DFT results

Ti3MoC4 (titanium molybdenum carbide) (R-3m, rhombohedral) by r2SCAN meta-GGA => magnetic moment per atom 0.00 Bohr magnetons per atom